When As1 O5 S1 in P$\bar{1}$ is calculated with r2SCAN meta-GGA, the nearest-neighbour S–O distance is 1.46 Å and the nearest-neighbour As–O distance is 1.68 Å.